Calculated properties

r²SCAN gives MnZn2CuSe4 (I-42m) a resistivity times mean free path along worst axis of 53.3 ×10⁻¹⁶ Ω m² and a spin polarisation of current of 100 %.
r²SCAN predicts that PtCo3 (Pmmn) has a resistivity times mean free path along worst axis of 12.9 ×10⁻¹⁶ Ω m² and a spin polarisation of current of 66 %.
r2SCAN+rVV10 predicts that La6Ge2Se3S (C2/m) has a resistivity times mean free path along worst axis of 30.0 ×10⁻¹⁶ Ω m².
r²SCAN predicts that IrRhMg4Si2 (P-6m2) has a resistivity times mean free path along worst axis of 431 ×10⁻¹⁶ Ω m².
r²SCAN predicts that Y4GaAsS2 (P2/m) has a resistivity times mean free path along worst axis of 45.0 ×10⁻¹⁶ Ω m².
r²SCAN predicts that Ni2CaB2 (C2/c) has a resistivity times mean free path along worst axis of 87.6 ×10⁻¹⁶ Ω m².
r²SCAN predicts that Y3ZnN (Cmcm) has a resistivity times mean free path along worst axis of 66.1 ×10⁻¹⁶ Ω m² and a spin polarisation of current of 3 %.
r²SCAN gives GaRu2 (I4/mmm) a resistivity times mean free path along worst axis of 13.2 ×10⁻¹⁶ Ω m².
r2SCAN+rVV10 gives BiInTl (P-6m2) a resistivity times mean free path along worst axis of 13.2 ×10⁻¹⁶ Ω m².
r²SCAN predicts that AlFe4Ti3 (P4/mmm) has a resistivity times mean free path along worst axis of 26.4 ×10⁻¹⁶ Ω m².
r²SCAN predicts that Pt2GeSi2 (P2_1/m) has a resistivity times mean free path along worst axis of 29.7 ×10⁻¹⁶ Ω m².
r2SCAN+rVV10 predicts that TaMo2Se6 (C2/m) has a resistivity times mean free path along worst axis of 724 ×10⁻¹⁶ Ω m².